First-principles data

| compound | symmetry | case | theory | remark | result |
|---|---|---|---|---|---|
| Al6Ge2Rh | P-62m | - | PET-OMat-S (machine-learned potential) | - | elastic constant C11 101.9 GPa; elastic constant C12 102.7 GPa; elastic constant C13 54.10 GPa; elastic constant C33 98.95 GPa; elastic constant C44 14.73 GPa |
| Cl3CsPd | Ibam | (010) slab, 13.6 Å thick film | HSE12+SOC | - | electron affinity 3.32 eV |
| Al6FeGe2 | P31m | As atom occupying a Ge lattice site, on 1 of 12 sublattice sites | HSE06 | doubtful: the cells may differ in a second way, such as a distortion that only some of them made, so their differences needn't come from the stated change | density of states within about 0.4 eV of the Fermi level 0.200 states/eV per atom |
| InSn2Zr | P4/mmm | - | LDA (VWN) | - | density of states within about 0.2 eV of the Fermi level 0.563 states/eV per atom; mean Fermi velocity 5.061 10⁵ m/s |